DFT results

- monoclinic Mg4Pt3AuGa2 (C2, no. 5), ε_biax = +2% in the (001) plane: WC density of states within about 0.2 eV of the Fermi energy 0.316 states/eV per atom, E_strained − E_unstrained 7.431 meV/atom, average in-plane stress (tensile positive) 3.214 GPa
- Ba2AuCu2 (R-3m): HSE12 (remark: doubtful) density of states within about 0.2 eV of the Fermi energy 0.519 states/eV per atom